r²SCAN gives ScPtZn4 in Pmma, No. 51 a volume-normalised absorption cross-section of a small spherical particle in water over 400–700 nm of 17 μm²/μm³ and a volume-normalised absorption cross-section of a small spherical particle in water over 700–1350 nm of 5.2 μm²/μm³.